Computed values

According to PET-OMAD-S (machine-learned potential), a neutral vacancy on the sulfur sublattice in tetragonal Rh2CuS4 in I41/amd, #141 (28-atom supercell, elemental reference states) has a defect formation energy of 1.93 eV. According to DFT (PBE), TlInPb2I6 in Amm2 has a volumetric mass density of 5.733 g/cm³, an average nearest-neighbour interatomic distance of 3.304 angstrom, an a-axis lattice constant of 11.96 angstrom, a unit-cell parameter b of 4.689 angstrom, a unit-cell parameter c of 15.44 angstrom and an average distance between Tl and its 8 nearest neighbours of 3.745 angstrom. At the r2SCAN meta-GGA level, a neutral vacancy on the silicon sublattice (site 2 of 2) in monoclinic SnSi3O8 in C2/m, #12 (48-atom host supercell) shows a calculated width of the largest electronic gap close to EF of 3.759 eV and a calculated energy of the lowest unoccupied state relative to the highest occupied state of 0.000 eV. At the HSE06 hybrid DFT level, the (110) surface of VNbO4 in I41md (4.7 Å film) shows a calculated Eg of 2.77 eV. At the DFT (PBEsol) level, the (110) cubic CdAgSb surface in F-43m, #216 (t_film = 11.6 Å) shows a work function of 4.57 eV. According to DFT (PBEsol), aluminum replacing magnesium (site 2 of 3) in trigonal ZnMgO2 in P3m1, #156 (Al doping level: 16.7%) has a calculated energy of the lowest unoccupied state relative to the highest occupied state of 0.000 eV. At the DFT (PBEsol) level, a neutral Zn vacancy in CuZnO2 in Pmma (32-atom cell) shows a density of electronic states g(E) within roughly 0.4 eV on either side of the Fermi level of 0.345 states/eV per atom. According to r²SCAN+rVV10, a two-dimensional crystal of brucite-type H2FeO2 (2 ML) has a cleavage energy Ecl of 0.72 J m⁻². According to HSE06 hybrid DFT, zinc-blende HfC in F-43m, #216 has a calculated Eg of 1.01 eV. According to r2SCAN meta-GGA, nitrogen replacing carbon (next to 1 Si) in trigonal HfSiC2 in P3m1, #156 (1-in-16 replacement) has an a-axis lattice constant of 3.310 angstrom, a unit-cell parameter c of 10.95 angstrom, an avg. dopant–NN distance of 1.795 angstrom and a relative variation of the volume per atom of -0.778 %. According to HSE06@PBE, orthorhombic Zn3CdS2Se2 in Cmm2, #35 has a calculated width of the largest electronic gap close to EF of 2.325 eV and a calculated energy of the lowest unoccupied state relative to the highest occupied state of 2.325 eV. According to DFT (PBEsol), a neutral vacancy on the nitrogen sublattice (next to 4 Al) in trigonal Al2GaIn3N6 in P3m1, #156 (36-atom supercell, elemental reference states) (remark: doubtful: it includes the strain energy of another functional's geometry) has a defect formation energy of 4.57 eV.